At the optB88-vdW//rev-vdW-DF2 level, Pt(CH2CHCH2)_ad → Pt(CH2CHCH)_ad + H_ad on PtSi (011) (Si-terminated, axes b < a < c) (remark: the same calculation in rev-vdW-DF2 missed its lab check; the barrier may be too low, as DFT didn't follow the whole path) shows an intrinsic activation energy of the surface step, from the adsorbed reactant of 1.08 eV.

At the GGA-PBEsol level, BaTiO3 (perovskite, 8 f.u.) with 1 Mg-for-Ti and 2 Ta-for-Ti substitutions (lowest arrangement found, stress-free, space group Cm, pseudocubic axes a ≤ b ≤ c, single domain at 0 K and fixed strain) (remark: the same calculation in r2SCAN+rVV10 missed its lab check; the cell is polar, so this may be a frozen ferroelectric's response) shows a min. principal dielectric constant (static) of 53.8, a median eigenvalue of the static permittivity tensor ε_s of 73.0 and a max. principal static k-value of 74.0.